{"formula": "monoclinic HfO2", "case": "Ti–Zr complex (Ti_Hf–Zr_Hf), charge -1, spin 1/2, about C1 symmetry, nucleus: Hf with 7 O at 2.07 to 2.26 Å, 3.41 Å from the atom with the most spin", "xc": "r2SCAN on HSE06 geometries", "local spin population from Voronoi analysis [electrons]": 0.004}